Compound  Space group  Theory  Remark  net spin moment [μB/atom]
Ni2TeS  P-3m1  r²SCAN+rVV10  -  0.00
EuTiCr3As5  P63mc  DFT-r2SCAN  -  1.00
Bi2IrVTe6  Pm  r²SCAN+rVV10  -  0.00
NiPdGe  P-62m  DFT-r2SCAN  -  0.00
WGe2  I4/mmm  DFT-r2SCAN  -  0.00
SrNiAg  P21/m  DFT-r2SCAN  the magnetic order is undecided  0.10
Ag2NbSbO6  C2  DFT-r2SCAN  -  0.00
Sr2CoO3Cl  Cmme  r²SCAN+U+rVV10  -  0.00
Cu5AlO4  R3m  DFT-r2SCAN  the magnetic order is undecided  0.05
TbInZrS5  C2/m  r²SCAN+rVV10  4f moments left out  0.00
Ru2Cu4Si  C2/m  DFT-r2SCAN  -  0.00
SnMoSe5  C2  r²SCAN+rVV10  -  0.00
CaCu4Mn2O8  I4/mmm  r²SCAN+U  -  0.27
Y2BeSi2  Amm2  DFT-r2SCAN  -  0.04
Y2NbS5  R-3m  r²SCAN+rVV10  the magnetic order is undecided  0.12
Ti4BN2  Cmcm  DFT-r2SCAN  -  0.00
Y2MoN3  P-1  DFT-r2SCAN  -  0.00
CuTi2SbO6  P-3  r²SCAN+rVV10  -  0.00
Li16Cu8V7O28(PO4)  P1  r²SCAN+U  -  0.00
Ca3TeSe2  P-3m1  DFT-r2SCAN  -  0.00
Lu2MoFe3  P63/mmc  DFT-r2SCAN  -  0.00
Ti2Co3RhIn2  P4/nmm  DFT-PBEsol  the magnetic order is undecided  0.25
MgHgO2  R-3m  r²SCAN+rVV10  -  0.00
Zr5Sb4  P63/mcm  DFT-PBEsol  -  0.00
cristobalite-type BPO4  I-4  r²SCAN0  -  0.00
SbS2  P21  r²SCAN+rVV10  -  0.00
La3Re3O11  Pn-3  DFT-r2SCAN  -  0.00
Pd2In3  P-3m1  DFT-r2SCAN  -  0.00
NaNd2Ir3O11  Pn-3  DFT-r2SCAN  4f moments left out  0.00
TiCN2  P2/c  DFT-r2SCAN  -  0.00
Mg2MnAl2V3O2(PO4)4(OH)F  Pm  r²SCAN+U  the magnetic order is undecided  0.00
ScMg3TiSb4  C2  r²SCAN+rVV10  -  0.00